First-principles data

When ordered MgSe0.75Te0.25 (space group Cm) is calculated with DFT-PBEsol, the lowest ω_opt(Γ) (< 0 if imaginary) is 44.65 1/cm.
We ran DFT-PBEsol on Mg10CdPb (space group P-62m) and found that its lowest ω_opt(Γ) (< 0 if imaginary) is 50.85 1/cm.
When BaSrZr2O6 (space group I-42m) is calculated with MACE-MPA-0+D3(BJ) (machine-learned potential), the lowest ω_opt(Γ) (< 0 if imaginary) is -59.76 1/cm.
When CaMgGe (space group F-43m) is calculated with DFT-r2SCAN, the lowest ω_opt(Γ) (< 0 if imaginary) is 207.4 1/cm.